## GdCoBC (space group Cc)
BEEF-vdW results
remark: doubtful: it includes the strain energy of another functional's geometry
alloy formation enthalpy from the Cc parent compounds GdCoC2 and GdCoB2: -19.09 meV atom⁻¹